First-principles data

When the reaction O-H* + Mn(EtCp)2 → O-Mn(EtCp)* + EtCpH (Mn(EtCp)2 = bis(ethylcyclopentadienyl)manganese) on methylated a-SiO2 representing SiOCH, with surface densities of 2.8 nm⁻² for Si-CH3 and 1.4 nm⁻² for OH (1.45 nm² cell) is calculated with HSE06-D3(BJ)//r2SCAN+rVV10 (remark: not checked against measurements; one patch of a glass that a learned potential made; the slab may have a lower form), the desorption energy of the gaseous product is 0.93 eV.
We ran r2SCAN+rVV10 on the reaction Ru(PhEt)(Et-chd) → Ru(PhEt)* + Et-chd (Ru(PhEt)(Et-chd) = (1-ethyl-1,4-cyclohexadiene)(ethylbenzene)ruthenium) on bare a-HfO2 (1.19 nm² cell) (remark: one patch of a glass that a learned potential made) and found that its desorption energy of the gaseous product is 0.92 eV.
When the reaction Ru(acac)2* + H2 → RuH(acac)* + Hacac on amorphous Ta2O5 with 4.7 OH per nm², carrying the product of O-H* + Ru(acac)3 → O-Ru(acac)2* + Hacac (1.27 nm² cell) is calculated with r2SCAN+rVV10 (remark: not checked against measurements; one patch of a glass that a learned potential made; the slab has a lower form), the desorption energy of the gaseous product is 0.70 eV.
When the reaction Co(C5H5)* + H2 → CoH* + CpH on TiN(111), with a full layer of O in the places of the next N, and H on one O in three, carrying the product of O-H* + CoCp2 → O-Co(C5H5)* + CpH (0.93 nm² cell) is calculated with optB88-vdW//r2SCAN+rVV10 (remark: not checked against measurements; the precursor's own reaction is doubtful; the reference surface isn't in its lowest form), the desorption energy of the gaseous product is 1.86 eV.
When the reaction N-H* + Mn(EtCp)2 → N-Mn(EtCp)* + EtCpH (Mn(EtCp)2 = bis(ethylcyclopentadienyl)manganese) on a-Si3N4 with 4.3 NH2/nm² and 4.3 NH/nm² (1.16 nm² cell) is calculated with rev-vdW-DF2//r2SCAN+rVV10 (remark: not checked against measurements; its edge-sharing tetrahedra may be unusually reactive; one patch of a glass that a learned potential made; the slab has a lower form), the desorption energy of the gaseous product is 0.73 eV.
We ran optB88-vdW//r2SCAN+rVV10 on the reaction Mo(C6H6)2 → Mo(C6H6)* + C6H6 on amorphous TiO2 with 4.1 OH per 100 Å² of surface (1.46 nm² cell) (remark: not checked against measurements; its electronic state is in doubt; one patch of a glass that a learned potential made) and found that its desorption energy of the gaseous product is 0.67 eV.